When tetragonal CuBTe₂ [I4̄2d] is calculated with r2SCAN+rVV10, the magnetic moment is 0.00 μB/atom.
We ran DFT (r2SCAN) on trigonal InAl₂F₉ [P321] and found that its magnetic moment is 0.00 μB/atom.
When trigonal La₈Ti₇TcSb₈O₄₈ [P312] is calculated with r2SCANh, the formation energy is -2.80 eV/atom.
We ran r2SCAN, against HSE06's band edges on Pd on Ag's site in AgPS [Pnma] and found that its defect's deepest level, from the nearer band edge is 0.35 eV, its defect's acceptor level, above the valence-band top is 0.35 eV, its defect's classical barrier to capture is 0.22 eV and its peak energy of the acceptor's emission is 0.38 eV.
We ran HSE06+TS (on r2SCAN+rVV10's structures) on orthorhombic PdVTe₂ [Pmna] (scheme: MBD-FI, parts: layers) and found that its exfoliation energy in HSE06+TS is 29.1 meV/Å².
We ran hybrid DFT (HSE06) on tetragonal TiVO₃(PO₄) [P4/n] and found that its calculated least direct gap is 1.96 eV, its density is 2.95 g/cm³ and its energy above competing phases is 46 meV/atom.
When CuRu2Br6 [Cm] is calculated with DFT (r2SCAN) (remark: the magnetic order is undecided), the magnetic moment is 0.11 μB/atom.
We ran hybrid DFT (HSE06) on orthorhombic Mg₃AsN [Imma] and found that its calculated least direct gap is 2.28 eV and its calculated band gap with spin-orbit coupling is 2.20 eV.
We ran DFT (r2SCAN) on Ba2PbSi2O6(SO4) [Pnma] and found that its density is 4.95 g/cm³, its energy above competing phases is 0 meV/atom and its cohesive energy is 5.66 eV/atom.
We ran r2SCAN+rVV10 on monoclinic SbAs₃O₆ [P2₁] and found that its magnetic moment is 0.00 μB/atom.
We ran DFT (r2SCAN) on orthorhombic MnNiP [Pnma] and found that its bulk modulus is 138 GPa.
When tetragonal Hf₂Si₂TeSe [P4mm] is calculated with r2SCAN+rVV10, the formation energy is -0.96 eV/atom.
When rhombohedral lanthanum yttrium oxide (LaYO₃) [R3̄] is calculated with hybrid DFT (HSE06), the formation energy is -3.60 eV/atom.
We ran DFT (r2SCAN) on orthorhombic ZnGa₂SnN₄ [Pmn2₁] and found that its magnetic moment is 0.00 μB/atom.
We ran DFT (r2SCAN) on the (10-11) surface of CoNi3 [R-3m] and found that its surface energy is 2.45 J/m2.
We ran r2SCAN+D4 on trigonal Sb₃AsTe₂ [P3̄m1] and found that its shear modulus is 21 GPa and its Young's modulus is 53 GPa.